1. ordered MgS<sub>0.2</sub>Se<sub>0.8</sub> (No. 139): MACE-MPA-0 (machine-learned potential) bulk modulus B 63 GPa